Computed values

## Co-Sn compound Co$_{2}$Sn$_{3}$ [P$\bar{4}$c2, No. 116], +2% (001) biaxial strain
MACE-MPA-0 (machine-learned potential) results
E$_{strain}$: 7.662 meV atom⁻¹
mean in-plane stress σ$_{∥}$ (positive = tensile): 3.317 GPa

## chromium ruthenium phosphide CrRuP [Pnma, No. 62], +1.6% (001) biaxial strain
SevenNet-l3i5 (machine-learned potential) results
E$_{strain}$: 3.752 meV atom⁻¹
mean in-plane stress σ$_{∥}$ (positive = tensile): 2.880 GPa

## CaPS3 [R-3], +1.5% uniaxial strain along [1-100]
PET-OMat-S+D3(BJ) (machine-learned potential) results
E$_{strain}$: 0.841 meV atom⁻¹
uniaxial stress (tension positive): 0.812 GPa

## IrO3 [R-3c], +2% biaxial strain in the (11-20) plane
MACE-MPA-0 (machine-learned potential) results
E$_{strain}$: 6.236 meV atom⁻¹
mean in-plane stress σ$_{∥}$ (positive = tensile): 4.243 GPa

## YTiF6 [Fm-3m], -1% biaxial strain in the (110) plane
PET-OMat-S (machine-learned potential) results
E$_{strain}$: 1.520 meV atom⁻¹
mean in-plane stress σ$_{∥}$ (positive = tensile): -1.349 GPa

## h-Al$_{2}$Ti, +2.25% (100) biaxial strain, out-of-plane dimension fixed
EAM (force field) results
E$_{strain}$: 4.726 meV atom⁻¹
mean in-plane stress σ$_{∥}$ (positive = tensile): 1.852 GPa

## thorium copper antimonide ThCu$_{2}$Sb$_{2}$ [P$\bar{3}$m1, No. 164], +1.5% (0001) biaxial strain
SevenNet-l3i5 (machine-learned potential) results
E$_{strain}$: 2.317 meV atom⁻¹
mean in-plane stress σ$_{∥}$ (positive = tensile): 1.029 GPa

## HfCoGa2 [Cmcm], +2% biaxial strain in the (100) plane, other dimensions held
PET-OMat-S (machine-learned potential) results
E$_{strain}$: 10.42 meV atom⁻¹
mean in-plane stress σ$_{∥}$ (positive = tensile): 5.323 GPa

## MgC2 [P42/mnm], +0.75% biaxial strain in the (110) plane
DFT-PBEsol results
E$_{strain}$: 0.834 meV atom⁻¹
mean in-plane stress σ$_{∥}$ (positive = tensile): 1.469 GPa

## orthorhombic tridymite (silica) [C222$_{1}$, No. 20], shear strain of +1.8% between the [001] and [100] directions
PET-OMat-S (machine-learned potential) results
E$_{strain}$: 0.371 meV atom⁻¹
shearing stress: 0.419 GPa

## SnSc6Te10 [R-3m], +3% biaxial strain in the (0001) plane, other dimensions held
PET-OMAD-S+D3(BJ) (machine-learned potential) results
E$_{strain}$: 14.43 meV atom⁻¹
mean in-plane stress σ$_{∥}$ (positive = tensile): 2.657 GPa

## InN (indium nitride) [P4$_{2}$/mnm, No. 136], -0.5% (001) biaxial strain
DFT-PBEsol results
E$_{strain}$: 0.540 meV atom⁻¹
mean in-plane stress σ$_{∥}$ (positive = tensile): -0.801 GPa

## KSnAs [P63mc], +1% biaxial strain in the (10-10) plane
PET-MAD-S 1.6 (machine-learned potential) results
E$_{strain}$: 1.077 meV atom⁻¹
mean in-plane stress σ$_{∥}$ (positive = tensile): 0.532 GPa

## Cr-Rh compound CrRh$_{4}$ [I4/m, No. 87], -1% (001) biaxial strain
MACE-MPA-0 (machine-learned potential) results
E$_{strain}$: 3.549 meV atom⁻¹
mean in-plane stress σ$_{∥}$ (positive = tensile): -4.189 GPa

## Ca-La-Co-Bi compound CaLa$_{2}$CoBi [Imma, No. 74], -1% (001) biaxial strain
SevenNet-l3i5 (machine-learned potential) results
E$_{strain}$: 0.989 meV atom⁻¹
mean in-plane stress σ$_{∥}$ (positive = tensile): -0.507 GPa

## Ru-Ir-Co compound Ru$_{2}$Ir$_{9}$Co [P4/mmm, No. 123], -2.4% (001) biaxial strain
PET-OMat-S (machine-learned potential) results
E$_{strain}$: 30.94 meV atom⁻¹
mean in-plane stress σ$_{∥}$ (positive = tensile): -15.50 GPa